First-principles data

r²SCAN+rVV10 gives an O atom (in C6H15O3Si; bonded to C and Si, and to Hf of the surface; one of 2 alike) of the adsorbed product of the step O-H* + Si(OEt)4 → O-Si(OEt)3* + EtOH on hydroxylated m-HfO2(-111) slab with 2.3 singly coordinated and 2.3 bridge-bonded OH groups per nm² of surface (adsorbate coverage of 0.76 per nm²) (remark: the product may have lower forms) an O-C bond distance of 1.44 Å, an O-Si bond distance of 1.73 Å, an interatomic distance of the O-Hf bond (adsorbate to substrate) of 2.25 Å and a height z (z = 0 at the top heavy atom of the adsorbate-free surface) of 0.4 Å.

r²SCAN+rVV10 predicts that an O atom (in C13H17HfO4; bonded to C and O; one of 2 alike) of the adsorbed product of the step O-Hf(MeCp)2(OMe)* + O3 → O-Hf(MeCp)(OMe)(MeCpO3)* (earlier: Hf(MeCp)2Me(OMe) binds at O-H and loses Me as CH4) on silanol-terminated SiO2 (α-cristobalite, (101) face) with 4.9 single ≡Si–OH sites per nm² (adsorbate coverage of 0.61 per nm²) (remark: the product may have lower forms) has an O-C bond distance of 1.44 Å, a d_O-O of 1.45 Å and a height z (z = 0 at the top heavy atom of the adsorbate-free surface) of 1.0 Å.

r²SCAN+rVV10 predicts that an O atom (in C5HF6O2; bonded to C, and to Ga of the surface; one of 2 alike) of reacted hexafluoroacetylacetone (enol) (split into C5HF6O2 (on Ga) and H (on O)) on amorphous InGaZnO4 with 6.9 OH groups/nm² (adsorbate coverage of 0.86 per nm²) (remark: one small patch, and a learned potential made the glass; the surface is metastable, as it has a lower form; other products may be lower) has an O-C bond distance of 1.24 Å, an interatomic distance of the O-Ga bond (adsorbate to substrate) of 2.26 Å and a height z (z = 0 at the top heavy atom of the adsorbate-free surface) of -0.2 Å.

r²SCAN+rVV10 gives an O atom (bonded to C and Si, and to Al of the surface) of intact adsorbed SiMe3(OMe) on bare (110) face of NiAl (adsorbate coverage of 1.08 per nm²) an O-C bond distance of 1.45 Å, an O-Si bond distance of 1.73 Å, an interatomic distance of the O-Al bond (adsorbate to substrate) of 2.08 Å and a height z (z = 0 at the top heavy atom of the adsorbate-free surface) of 2.4 Å.

r²SCAN+rVV10 predicts that an O atom (in CO; bonded to C) of reacted CO (inserted into a surface Si-Si bond) on Si(100)-(2×1), with one OH and one H on each dimer, and every OH on the same side of the row (coverage 0.85 per nm²) (remark: other products may be lower) has an O-C bond distance of 1.22 Å and a height z (z = 0 at the top heavy atom of the adsorbate-free surface) of 0.7 Å.

r²SCAN+rVV10 gives an O atom (bonded to C, and to 3 W of the surface) of intact adsorbed acetone on clean W(110) surface (adsorbate coverage of 0.88 per nm²) an O-C bond distance of 1.50 Å, a d_min(O_ads–W_surf) of 2.12 Å, a distance from O to the farthest surface W atom bonded to it of 2.34 Å and a height z (z = 0 at the top heavy atom of the adsorbate-free surface) of 1.4 Å.

r²SCAN+rVV10 predicts that an O atom (in CHO2; bonded to C; accepting an H bond from O) of reacted HCOOH (split into CHO2 (on Al) and H (on O)) on clean (0001) face of Al2O3 in the alpha phase (adsorbate coverage of 0.73 per nm²) (remark: other products may be lower) has an O-C bond distance of 1.23 Å, a H···acceptor distance of the hydrogen bond accepted from O of 1.53 Å and a height z (z = 0 at the top heavy atom of the adsorbate-free surface) of 2.3 Å.

HSE06 at r²SCAN's lattice gives the (Ti_Si + O_i) complex in 4H-SiC (4H host, defect with charge 0 and Cs point-group symmetry) (remark: the structure may be metastable in r2SCAN) an O–C bond length at the defect of 1.391 Å.

r²SCAN+rVV10 gives an O atom (bonded to C, and to Ru of the surface) of intact adsorbed benzaldehyde on 0.25 ML O(hcp)/Ru(0001)-(2×2) (adsorbate coverage of 0.99 per nm²) (remark: a bond of the surface opens) an O-C bond distance of 1.32 Å, an interatomic distance of the O-Ru bond (adsorbate to substrate) of 2.03 Å and a height z (z = 0 at the top heavy atom of the adsorbate-free surface) of 0.8 Å.

r²SCAN+rVV10 predicts that an O atom (bonded to C and Ti) of intact adsorbed Ti(OMe)4 on bare (110) face of RuAl (adsorbate coverage of 1.00 per nm²) has an O-C bond distance of 1.40 Å, an O-Ti bond distance of 1.81 Å and a height z (z = 0 at the top heavy atom of the adsorbate-free surface) of 3.3 Å.

r²SCAN+rVV10 gives an O atom (in CHO2; bonded to C, and to Zr of the surface; one of 2 alike) of reacted HCOOH (split into CHO2 (on Zr) and H (on O)) on clean m-ZrO2(-111) (adsorbate coverage of 0.75 per nm²) (remark: other products may be lower) an O-C bond distance of 1.26 Å, an interatomic distance of the O-Zr bond (adsorbate to substrate) of 2.20 Å and a height z (z = 0 at the top heavy atom of the adsorbate-free surface) of 0.8 Å.

HSE06 at r²SCAN's lattice predicts that the (C_N + O_i) complex in beta-Si3N4 (q = +2, point group C1) has an O–C bond length at the defect of 1.370 Å.

r²SCAN+rVV10 gives an O atom (bonded to C and Si; one of 2 alike) of intact adsorbed Si(OEt)4 on bare Ir(111) (coverage 0.98 per nm²) an O-C bond distance of 1.43 Å, an O-Si bond distance of 1.62 Å and a height z (z = 0 at the top heavy atom of the adsorbate-free surface) of 4.2 Å.

r²SCAN+rVV10 gives an O atom (bonded to C and Al, and to 2 Mo of the surface) of intact adsorbed AlMe2(OiPr) on clean Mo(110) surface (adsorbate coverage of 0.89 per nm²) (remark: at best metastable, as a reacted form is lower) an O-C bond distance of 1.46 Å, an O-Al bond distance of 1.89 Å, a d_min(O_ads–Mo_surf) of 2.22 Å, a distance from O to the farthest surface Mo atom bonded to it of 2.40 Å and a height z (z = 0 at the top heavy atom of the adsorbate-free surface) of 1.9 Å.

r²SCAN+rVV10 predicts that an O atom (bonded to C, and to Rh of the surface) of intact adsorbed HCOOH on bare Rh(111) (coverage 1.01 per nm²) (remark: at best metastable, as a reacted form is lower) has an O-C bond distance of 1.23 Å, an interatomic distance of the O-Rh bond (adsorbate to substrate) of 2.13 Å and a height z (z = 0 at the top heavy atom of the adsorbate-free surface) of 2.2 Å.

r²SCAN+rVV10 predicts that an O atom (in C8H10O2Ru; bonded to C; one of 2 alike) of the adsorbed product of the step Ru(dmbd)(CO)3 → Ru(dmbd)(CO)2* + CO* (dmbd = 2,3-dimethylbutadiene) on clean Al(111) surface (adsorbate coverage of 0.91 per nm²) (remark: the product may have lower forms) has an O-C bond distance of 1.16 Å and a height z (z = 0 at the top heavy atom of the adsorbate-free surface) of 3.2 Å.

r²SCAN+rVV10 predicts that an O atom (bonded to C, and to Cu of the surface; accepting an H bond from O) of intact adsorbed hexafluoroacetylacetone (enol) on clean Cu(111) surface (adsorbate coverage of 1.14 per nm²) has an O-C bond distance of 1.31 Å, an interatomic distance of the O-Cu bond (adsorbate to substrate) of 2.06 Å, a H···acceptor distance of the hydrogen bond accepted from O of 1.74 Å and a height z (z = 0 at the top heavy atom of the adsorbate-free surface) of 2.1 Å.